{"formula": "adsorbate-free Cu(111) surface", "case": "ordered monolayer of the phosphonic acid C6H7O3P (R-PO(OH)2 → RPO3H* + ½ H2, R = phenyl), 4.55 molecules per nm², 2 per cell", "xc": "rev-vdW-DF2", "remark": "not checked against measurements", "energy change per molecule on reaction of the gas with the uncoated surface (negative if energy is released) [eV]": -1.65, "reaction energy per unit area relative to the uncoated surface and gas-phase molecules (negative = favorable) [eV/nm²]": -7.5, "work function of the bare surface [eV]": 5.08}
{"formula": "unfunctionalized Cu2O(111)", "case": "ordered monolayer of the thiol C11H24S (R-SH → RS* + H*, R = undecyl, H* on a surface anion), 3.23 molecules per nm², 1 per cell", "xc": "r2SCAN+rVV10 on rev-vdW-DF2 geometries", "remark": "not checked against measurements; a non-stoichiometric surface may be more stable; includes a rearrangement of the surface", "energy change per molecule on reaction of the gas with the uncoated surface (negative if energy is released) [eV]": -2.68}
{"formula": "adsorbate-free W(110) surface", "case": "ordered monolayer of the alcohol C18H38O (R-OH → RO* + ½ H2, R = octadecyl), 4.72 molecules per nm², 1 per cell", "xc": "rev-vdW-DF2", "remark": "not checked against measurements", "energy change per molecule on reaction of the gas with the uncoated surface (negative if energy is released) [eV]": -2.97, "reaction energy per unit area relative to the uncoated surface and gas-phase molecules (negative = favorable) [eV/nm²]": -14.0, "work function of the bare surface [eV]": 5.06}
{"formula": "bare Co(0001)", "case": "ordered monolayer of the carboxylic acid C3H6O2 (R-COOH → RCOO* + ½ H2, R = ethyl), 3.81 molecules per nm², 1 per cell", "xc": "rev-vdW-DF2", "remark": "not checked against measurements", "energy change per molecule on reaction of the gas with the uncoated surface (negative if energy is released) [eV]": -1.13, "reaction energy per unit area relative to the uncoated surface and gas-phase molecules (negative = favorable) [eV/nm²]": -4.3, "work function of the bare surface [eV]": 5.23}
{"formula": "unfunctionalized TiN(100)", "case": "ordered monolayer of the phosphonic acid C12H27O3P (R-PO(OH)2 → RPO3H* + ½ H2, R = dodecyl), 4.48 molecules per nm², 2 per cell", "xc": "BEEF-vdW on rev-vdW-DF2 geometries", "remark": "not checked against measurements", "energy change per molecule on reaction of the gas with the uncoated surface (negative if energy is released) [eV]": -3.36, "work function of the bare surface [eV]": 3.14}
{"formula": "bare rutile TiO2(110)", "case": "ordered monolayer of the thiol C18H38S (R-SH → RS* + H*, R = octadecyl, H* on a surface anion), 3.49 molecules per nm², 2 per cell", "xc": "optB88-vdW on rev-vdW-DF2 geometries", "remark": "not checked against measurements; sensitive to the slab's thickness; protons moved, so the layer isn't quite the equation's product", "energy change per molecule on reaction of the gas with the uncoated surface (negative if energy is released) [eV]": -3.03}
{"formula": "adsorbate-free Mo(110) surface", "case": "ordered monolayer of the phosphonic acid C2H7O3P (R-PO(OH)2 → RPO3H* + ½ H2, R = ethyl), 4.77 molecules per nm², 1 per cell", "xc": "optB88-vdW on rev-vdW-DF2 geometries", "remark": "not checked against measurements", "energy change per molecule on reaction of the gas with the uncoated surface (negative if energy is released) [eV]": -3.11}
{"formula": "OH/NH-terminated β-Si3N4(0001) (6.0 and 6.0 nm⁻², respectively)", "case": "ordered monolayer of the silanetriol C12H28O3Si (O-H* + R-Si(OH)3 → O-Si(OH)2R* + H2O, R = dodecyl), 2 molecules per nm², 1 per cell", "xc": "rev-vdW-DF2", "remark": "not checked against measurements; the silanes aren't cross-linked", "energy change per molecule on reaction of the gas with the uncoated surface (negative if energy is released) [eV]": -1.53, "reaction energy per unit area relative to the uncoated surface and gas-phase molecules (negative = favorable) [eV/nm²]": -3.1}
{"formula": "silanol-terminated alpha-quartz SiO2(0001) (9.7 OH nm⁻², all geminal)", "case": "ordered monolayer of the silanetriol C12H28O3Si (O-H* + R-Si(OH)3 → O-Si(OH)2R* + H2O, R = dodecyl), 4.87 molecules per nm², 1 per cell", "xc": "r2SCAN+rVV10 on rev-vdW-DF2 geometries", "remark": "not checked against measurements; the silanes aren't cross-linked; includes a rearrangement of the surface", "energy change per molecule on reaction of the gas with the uncoated surface (negative if energy is released) [eV]": -1.55}
{"formula": "Al2O3(0001) (α phase, clean surface)", "case": "ordered monolayer of the phosphonic acid C11H25O3P (R-PO(OH)2 → RPO3H* + H*, R = undecyl, H* on a surface anion), 2.56 molecules per nm², 1 per cell", "xc": "r2SCAN+rVV10 on rev-vdW-DF2 geometries", "remark": "not checked against measurements; protons moved, so the layer isn't quite the equation's product; includes a rearrangement of the surface", "energy change per molecule on reaction of the gas with the uncoated surface (negative if energy is released) [eV]": -5.30}
{"formula": "clean monoclinic HfO2(-111)", "case": "ordered monolayer of the alcohol C10H5F17O (R-OH → RO* + H*, R = 1H,1H,2H,2H-perfluorodecyl, H* on a surface anion), 3.44 molecules per nm², 3 per cell", "xc": "rev-vdW-DF2", "remark": "not checked against measurements; protons moved, so the layer isn't quite the equation's product", "energy change per molecule on reaction of the gas with the uncoated surface (negative if energy is released) [eV]": -2.08, "reaction energy per unit area relative to the uncoated surface and gas-phase molecules (negative = favorable) [eV/nm²]": -7.1}
{"formula": "bare Ag(111)", "case": "ordered monolayer of the thiol C18H38S (R-SH → RS* + ½ H2, R = octadecyl), 3.97 molecules per nm², 2 per cell", "xc": "r2SCAN+rVV10 on rev-vdW-DF2 geometries", "remark": "not checked against measurements; without the metal adatoms that real thiolates bind", "energy change per molecule on reaction of the gas with the uncoated surface (negative if energy is released) [eV]": -2.36}
{"formula": "bare Au(111)", "case": "ordered monolayer of the thiol C7H8S (R-SH → RS* + ½ H2, R = benzyl), 4.58 molecules per nm², 2 per cell", "xc": "optB88-vdW on rev-vdW-DF2 geometries", "remark": "not checked against measurements; without the metal adatoms that real thiolates bind; without the herringbone reconstruction", "energy change per molecule on reaction of the gas with the uncoated surface (negative if energy is released) [eV]": -1.13}
{"formula": "clean monoclinic WO3(001)", "case": "ordered monolayer of the carboxylic acid C11H5F17O2 (R-COOH → RCOO* + H*, R = 1H,1H,2H,2H-perfluorodecyl, H* on a surface anion), 1.84 molecules per nm², 1 per cell", "xc": "optB88-vdW on rev-vdW-DF2 geometries", "remark": "not checked against measurements; protons moved, so the layer isn't quite the equation's product", "energy change per molecule on reaction of the gas with the uncoated surface (negative if energy is released) [eV]": -2.51}
{"formula": "Si(111) with every atop Si site capped by one H atom", "case": "ordered monolayer of the alkene C12H7F17 (Si-H* + R-CH=CH2 → Si-CH2CH2R*, R = 1H,1H,2H,2H-perfluorodecyl), 2.61 molecules per nm², 1 per cell", "xc": "optB88-vdW on rev-vdW-DF2 geometries", "remark": "not checked against measurements", "energy change per molecule on reaction of the gas with the uncoated surface (negative if energy is released) [eV]": -2.47}
{"formula": "adsorbate-free Ru(0001) surface", "case": "ordered monolayer of the phosphonic acid C12H11O3P (R-PO(OH)2 → RPO3H* + ½ H2, R = biphenyl-4-yl), 3.97 molecules per nm², 2 per cell", "xc": "r2SCAN+rVV10 on rev-vdW-DF2 geometries", "remark": "not checked against measurements", "energy change per molecule on reaction of the gas with the uncoated surface (negative if energy is released) [eV]": -3.00, "work function of the bare surface [eV]": 5.17}